Simulation summary

formula & symmetry & system & functional & remark & result \\
\hline
Fe$_2$CoAu & P4/mmm, #123 & -1.5% equibiaxial strain in (110) & DFT-PBE & - & net spin moment 1.80 Bohr magnetons per atom \\
TiTaRu2 & P4/mmm & at 2 GPa & MACE-MPA-0 (machine-learned potential) & without LO-TO splitting & highest optical phonon frequency at Γ 275 cm⁻¹ \\